DFT results

## Pt5Cu4 (I4/mmm), (100) surface, 16.1 Å film
MS-B86bl results
N(E) within ~0.2 eV of EF: 0.953 states/eV per atom

## WTiMo2Se8 (Imm2), neutral Mo-on-Se antisite (site 1 of 4), 24-atom cell, from the pure elements
HSE06 results
remark: doubtful: it includes the strain energy of another functional's geometry
formation energy E_f: 3.7 eV